Relaxed structures from a DFT study of these cases:
- the Zn-F pair (Zn on Cu's site and F on Cu's site) in Cu (Fm-3m); 108-site supercell
- Zn on Cu's site in Cu (Fm-3m); 108-site supercell
- F on Cu's site in Cu (Fm-3m); 108-site supercell

They can include metastable forms, forms that only their symmetry keeps from distorting, and reference structures, such as a clean host or a free molecule. Many lattices were held, and may come from another functional. Learned potentials proposed many of the starting structures, and made any amorphous part.

A supercell with Zn in place of Cu and F in place of Cu (106 Cu, 1 F and 1 Zn atoms), relaxed in r2SCAN:
108
Lattice="0 0 10.7158 10.7158 0 0 0 10.7158 0" pbc="T T T"
Cu 0.005 0.009 0.001
Cu 3.562 0.005 0
Zn 7.14 0.011 0.003
Cu 1.793 1.8 0.002
Cu 5.335 1.807 0
Cu 8.943 1.789 0.002
Cu 0.006 3.576 0.003
Cu 3.569 3.58 0.001
Cu 7.144 3.575 0.001
Cu 1.794 5.352 0.003
Cu 5.348 5.351 0.001
Cu 8.936 5.358 0.004
Cu 0.015 7.138 0.003
Cu 3.563 7.14 0.001
Cu 7.111 7.102 0.008
Cu 1.775 8.934 0.002
Cu 5.329 8.918 0.001
Cu 1.779 0.001 1.786
Cu 8.947 0.024 1.83
Cu 0.004 1.789 1.79
Cu 3.569 1.787 1.789
Cu 7.148 1.794 1.798
Cu 1.787 3.574 1.79
Cu 5.356 3.572 1.79
Cu 8.935 3.573 1.791
Cu 0.004 5.361 1.786
Cu 3.569 5.357 1.79
Cu 7.147 5.356 1.793
Cu 1.783 7.148 1.787
Cu 5.351 7.143 1.792
Cu 8.939 7.122 1.817
Cu 0.007 8.931 1.796
Cu 3.564 8.93 1.792
Cu 7.118 8.916 1.848
Cu 5.351 10.71 1.791
Cu 0.008 0.001 3.578
Cu 3.567 0.005 3.571
Cu 7.145 0.004 3.58
Cu 1.789 1.79 3.573
Cu 5.353 1.787 3.571
Cu 8.935 1.805 3.591
Cu 0.009 3.575 3.574
Cu 3.571 3.573 3.575
Cu 7.142 3.574 3.575
Cu 8.936 5.344 3.585
Cu 1.788 5.358 3.573
Cu 5.354 5.353 3.574
Cu 0.007 7.146 3.573
Cu 3.567 7.139 3.573
Cu 7.145 7.133 3.582
Cu 1.797 8.931 3.583
Cu 5.34 8.927 3.589
Cu 8.938 8.928 3.578
Cu 1.79 0.005 5.356
Cu 5.352 0.005 5.356
Cu 8.935 0.005 5.356
Cu 0.009 1.791 5.358
Cu 3.571 1.791 5.357
Cu 7.14 1.791 5.356
Cu 1.793 3.574 5.358
Cu 5.353 3.57 5.357
Cu 8.935 3.577 5.36
Cu 0.009 5.357 5.359
Cu 3.57 5.352 5.358
Cu 7.142 5.351 5.357
Cu 1.788 7.14 5.357
Cu 5.353 7.135 5.356
Cu 8.936 7.135 5.357
Cu 0.011 8.929 5.356
Cu 3.571 8.928 5.358
Cu 7.141 8.927 5.357
Cu 0.01 0 7.135
Cu 3.567 0.005 7.141
Cu 7.145 0.005 7.132
Cu 1.789 1.79 7.142
Cu 5.353 1.788 7.142
Cu 8.935 1.805 7.124
Cu 0.009 3.575 7.144
Cu 3.571 3.572 7.141
Cu 7.141 3.573 7.142
Cu 8.936 5.346 7.135
Cu 1.788 5.357 7.144
Cu 5.353 5.352 7.141
Cu 0.007 7.146 7.143
Cu 3.567 7.137 7.141
Cu 7.146 7.13 7.131
Cu 1.799 8.93 7.131
Cu 5.341 8.926 7.126
Cu 8.939 8.927 7.13
Cu 1.782 0.003 8.931
Cu 8.954 0.036 8.879
Cu 0.007 1.791 8.929
Cu 3.568 1.789 8.927
Cu 7.146 1.793 8.919
Cu 1.787 3.574 8.929
Cu 5.356 3.572 8.927
Cu 8.935 3.573 8.928
Cu 0.006 5.359 8.936
Cu 3.568 5.356 8.928
Cu 7.146 5.356 8.926
Cu 1.784 7.145 8.931
Cu 5.349 7.138 8.925
Cu 8.944 7.114 8.899
Cu 0.022 8.932 8.913
Cu 3.565 8.929 8.924
Cu 7.101 8.917 8.856
Cu 5.348 10.714 8.924
F 8.563 8.865 10.585

A supercell with Zn in place of Cu and F in place of Cu (106 Cu, 1 F and 1 Zn atoms), relaxed in r2SCAN:
108
Lattice="0 0 10.7158 10.7158 0 0 0 10.7158 0" pbc="T T T"
Cu 0.005 0.003 0.001
Cu 3.564 0.003 0.001
Zn 7.152 -0.001 0.004
Cu 1.782 1.789 0.006
Cu 5.317 1.802 0.047
Cu 8.957 1.799 0.011
Cu 0.003 3.576 0.001
Cu 3.564 3.576 0.001
Cu 7.152 3.592 0.025
Cu 1.784 5.361 0.004
Cu 5.36 5.36 0.006
Cu 8.933 5.356 0
Cu 0.003 7.14 0.003
Cu 3.569 7.141 0.003
Cu 7.148 7.142 0.003
Cu 1.784 8.926 0.004
Cu 5.353 8.921 0.003
Cu 8.944 0.003 1.794
Cu 0.017 1.789 1.802
Cu 3.554 1.79 1.802
Cu 7.15 1.797 1.79
Cu 1.783 3.579 1.789
Cu 5.355 3.581 1.793
Cu 8.937 3.574 1.79
Cu 0.001 5.361 1.788
Cu 3.567 5.361 1.788
Cu 7.147 5.371 1.801
Cu 1.784 7.143 1.79
Cu 5.354 7.143 1.788
Cu 8.936 7.143 1.788
Cu 0.002 8.927 1.787
Cu 3.567 8.926 1.787
Cu 7.147 8.906 1.809
Cu 1.784 10.712 1.79
Cu 5.35 10.714 1.795
Cu 1.789 1.789 3.577
Cu 5.355 1.788 3.573
Cu 8.938 1.788 3.572
Cu 0.001 3.578 3.574
Cu 3.568 3.579 3.574
Cu 7.147 3.577 3.575
Cu 1.784 5.363 3.573
Cu 5.354 5.361 3.573
Cu 8.936 5.359 3.574
Cu 0.004 7.143 3.572
Cu 3.566 7.143 3.572
Cu 7.145 7.138 3.58
Cu 1.785 8.924 3.571
Cu 5.354 8.926 3.571
Cu 8.937 8.928 3.572
Cu 0.004 10.713 3.574
Cu 3.568 10.711 3.573
Cu 7.148 10.713 3.571
Cu 0.012 1.787 5.346
Cu 3.562 1.787 5.348
Cu 7.147 8.918 5.346
Cu 8.936 0.002 5.357
Cu 7.151 1.785 5.351
Cu 1.783 3.578 5.357
Cu 5.36 3.579 5.354
Cu 8.934 3.569 5.359
Cu 0 5.359 5.358
Cu 3.567 5.36 5.357
Cu 7.147 5.366 5.35
Cu 1.784 7.143 5.354
Cu 5.354 7.142 5.356
Cu 8.935 7.142 5.357
Cu 0.002 8.927 5.354
Cu 3.567 8.926 5.354
Cu 1.783 10.711 5.354
Cu 5.36 10.709 5.353
Cu 1.782 1.788 7.136
Cu 5.316 1.787 7.089
Cu 8.954 1.786 7.132
Cu -0.001 3.574 7.145
Cu 3.567 3.576 7.145
Cu 7.157 3.598 7.121
Cu 1.782 5.36 7.14
Cu 5.36 5.359 7.14
Cu 8.935 5.357 7.148
Cu 0.001 7.142 7.14
Cu 3.569 7.141 7.139
Cu 7.148 7.14 7.14
Cu 1.783 8.925 7.137
Cu 5.356 8.924 7.136
Cu 8.939 8.926 7.143
Cu 0.005 10.714 7.139
Cu 3.561 10.713 7.138
Cu 7.159 10.685 7.117
F 6.748 1.757 8.789
Cu 3.546 1.789 8.93
Cu 10.714 1.79 8.93
Cu 1.781 3.58 8.93
Cu 5.332 3.613 8.937
Cu 8.943 3.579 8.932
Cu 0.011 5.369 8.93
Cu 3.563 5.367 8.929
Cu 7.151 5.357 8.933
Cu 1.79 7.14 8.928
Cu 5.357 7.142 8.929
Cu 8.938 7.142 8.93
Cu 0.018 8.914 8.928
Cu 3.556 8.916 8.927
Cu 7.152 8.922 8.921
Cu 1.782 10.711 8.928
Cu 5.309 10.666 8.923
Cu 8.966 10.702 8.919
Cu 8.943 8.923 10.713

A supercell with Zn in place of Cu and F in place of Cu (106 Cu, 1 F and 1 Zn atoms), relaxed in r2SCAN:
108
Lattice="0 0 10.7158 10.7158 0 0 0 10.7158 0" pbc="T T T"
Zn 7.133 0.001 0.001
Cu 10.695 0 0.004
Cu 1.762 1.823 0.006
Cu 5.359 1.809 0.001
Cu 8.934 1.8 0.002
Cu 3.573 3.574 0.002
Cu 7.155 3.588 0.001
Cu 10.709 3.581 0.002
Cu 1.783 5.356 0.001
Cu 5.361 5.358 0.001
Cu 8.936 5.358 0.001
Cu 3.572 7.137 0.001
Cu 7.155 7.13 0
Cu 10.709 7.133 0.001
Cu 1.757 8.887 0.008
Cu 5.36 8.906 0.002
Cu 8.936 8.916 0.001
Cu 1.767 0.001 1.824
Cu 5.351 0.001 1.803
Cu 8.934 0.001 1.802
Cu 0 1.786 1.79
Cu 3.576 1.809 1.81
Cu 7.139 1.798 1.797
Cu 1.788 3.575 1.793
Cu 5.356 3.575 1.788
Cu 8.93 3.575 1.793
Cu 3.572 5.358 1.792
Cu 7.144 5.359 1.79
Cu 10.714 5.357 1.792
Cu 1.787 7.139 1.793
Cu 5.357 7.141 1.787
Cu 8.929 7.142 1.792
Cu -0.001 8.93 1.791
Cu 3.576 8.905 1.813
Cu 7.14 8.921 1.797
Cu 3.573 0 3.573
Cu 7.153 0.001 3.584
Cu 10.709 0.001 3.585
Cu 1.788 1.792 3.576
Cu 5.358 1.788 3.573
Cu 8.929 1.792 3.575
Cu 3.573 3.587 3.586
Cu 7.145 3.578 3.576
Cu 10.714 3.575 3.575
Cu 1.783 5.358 3.575
Cu 5.363 5.359 3.574
Cu 8.931 5.358 3.577
Cu 3.573 7.13 3.586
Cu 7.145 7.14 3.575
Cu 10.714 7.141 3.575
Cu 1.787 8.925 3.576
Cu 5.358 8.929 3.573
Cu 8.929 8.925 3.575
Cu 1.784 0 5.358
Cu 5.363 0.001 5.355
Cu 8.936 0 5.358
Cu 0 1.791 5.358
Cu 3.574 1.792 5.356
Cu 7.146 1.791 5.356
Cu 1.785 3.575 5.358
Cu 5.364 3.575 5.357
Cu 8.932 3.577 5.358
Cu 3.573 5.359 5.36
Cu 7.15 5.358 5.357
Cu 10.714 5.358 5.359
Cu 1.784 7.141 5.357
Cu 5.363 7.142 5.356
Cu 8.931 7.139 5.357
Cu -0.001 8.925 5.357
Cu 3.574 8.925 5.356
Cu 7.145 8.925 5.356
Cu 3.575 0 7.135
Cu 7.157 0.001 7.128
Cu 10.709 -0.001 7.133
Cu 1.789 1.792 7.14
Cu 5.36 1.787 7.139
Cu 8.931 1.792 7.141
Cu 0 3.574 7.142
Cu 3.574 3.584 7.131
Cu 7.146 3.578 7.138
Cu 1.784 5.357 7.143
Cu 5.363 5.358 7.141
Cu 8.932 5.357 7.14
Cu 3.573 7.132 7.132
Cu 7.145 7.138 7.137
Cu 10.714 7.14 7.141
Cu 1.788 8.923 7.139
Cu 5.36 8.93 7.138
Cu 8.929 8.923 7.14
Cu 1.748 0.002 8.88
Cu 5.369 0.001 8.904
Cu 8.936 0 8.916
Cu 3.582 1.815 8.903
Cu 7.143 1.8 8.918
Cu 10.714 1.789 8.93
Cu 1.787 3.573 8.927
Cu 5.36 3.576 8.929
Cu 8.93 3.576 8.926
Cu -0.001 5.357 8.927
Cu 3.573 5.357 8.925
Cu 7.145 5.358 8.925
Cu 1.787 7.139 8.926
Cu 5.359 7.14 8.929
Cu 8.929 7.14 8.925
Cu 3.583 8.899 8.901
Cu 7.142 8.917 8.918
Cu 10.714 8.925 8.928
F 3.191 10.678 10.584

A supercell with Zn in place of Cu and F in place of Cu (106 Cu, 1 F and 1 Zn atoms), relaxed in r2SCAN:
108
Lattice="0 0 10.7158 10.7158 0 0 0 10.7158 0" pbc="T T T"
Cu 0.006 0.002 0
Cu 1.796 1.788 0.011
Cu 5.338 1.8 0.009
Cu 3.566 3.579 0
Cu 7.147 3.581 0.001
Cu 1.785 5.36 0
Cu 5.353 5.361 0.001
Cu 8.935 5.373 0.012
Cu 0.007 7.141 0
Cu 3.566 7.141 0.005
Cu 7.143 7.142 0.001
Cu 1.784 8.927 0.003
Cu 5.344 8.918 0.001
Cu 8.945 8.907 0.013
Cu 3.566 10.713 0.002
Zn 7.143 10.71 0.001
Cu 8.943 0 1.796
Cu 0.008 1.789 1.787
Cu 3.57 1.789 1.789
Cu 7.143 1.8 1.797
Cu 1.783 3.577 1.786
Cu 5.352 3.58 1.785
Cu 8.935 3.579 1.787
Cu 0.004 5.359 1.788
Cu 3.566 5.362 1.785
Cu 7.142 5.361 1.786
Cu 1.785 7.142 1.787
Cu 5.351 7.142 1.787
Cu 8.932 7.142 1.792
Cu 0.004 8.928 1.79
Cu 3.566 8.925 1.787
Cu 7.142 8.918 1.795
Cu 1.783 10.713 1.788
Cu 5.344 10.714 1.794
Cu 0.005 0.003 3.577
Cu 1.795 1.787 3.563
Cu 5.344 1.79 3.564
Cu 8.939 1.79 3.57
Cu 0.005 3.57 3.575
Cu 3.565 3.578 3.57
Cu 7.144 3.582 3.571
Cu 1.784 5.359 3.571
Cu 5.352 5.36 3.568
Cu 8.933 5.368 3.564
Cu 0.003 7.142 3.575
Cu 3.568 7.142 3.567
Cu 7.141 7.14 3.574
Cu 1.784 8.926 3.572
Cu 5.351 8.926 3.569
Cu 8.933 8.919 3.565
Cu 3.564 10.711 3.572
Cu 7.145 10.712 3.57
Cu 7.102 1.789 5.304
Cu 8.943 3.6 5.333
Cu 8.944 10.687 5.333
Cu 0.022 1.785 5.35
Cu 3.566 1.786 5.353
Cu 1.785 3.572 5.361
Cu 5.35 3.576 5.357
Cu 0.006 5.356 5.363
Cu 3.568 5.359 5.353
Cu 7.144 5.359 5.353
Cu 1.787 7.141 5.355
Cu 5.355 7.141 5.352
Cu 8.934 7.141 5.357
Cu 0.006 8.928 5.362
Cu 3.569 8.925 5.353
Cu 7.144 8.926 5.353
Cu 1.786 10.712 5.359
Cu 5.35 10.712 5.357
F 8.528 1.763 7.013
Cu 1.781 1.784 7.145
Cu 5.336 1.788 7.144
Cu 0.012 3.576 7.146
Cu 3.569 3.578 7.144
Cu 7.12 3.616 7.146
Cu 1.799 5.367 7.145
Cu 5.349 5.366 7.143
Cu 8.939 5.357 7.144
Cu 0.01 7.142 7.143
Cu 3.577 7.141 7.142
Cu 7.143 7.139 7.14
Cu 1.8 8.915 7.143
Cu 5.347 8.918 7.142
Cu 8.94 8.926 7.143
Cu 0.02 10.705 7.143
Cu 3.566 10.709 7.141
Cu 7.117 10.672 7.148
Cu 1.786 0 8.93
Cu 5.345 0.001 8.92
Cu 0.014 1.788 8.935
Cu 3.566 1.787 8.934
Cu 1.786 3.572 8.928
Cu 5.355 3.574 8.928
Cu 0.006 5.358 8.926
Cu 3.57 5.359 8.934
Cu 7.148 5.362 8.933
Cu 1.788 7.142 8.932
Cu 5.355 7.142 8.932
Cu 8.937 7.142 8.929
Cu 0.008 8.927 8.926
Cu 3.568 8.926 8.934
Cu 7.148 8.916 8.923
Cu 8.955 10.695 8.942
Cu 7.128 1.8 8.957
Cu 8.942 3.597 8.952
Cu 8.948 1.798 10.713
Cu 0.007 3.575 10.714
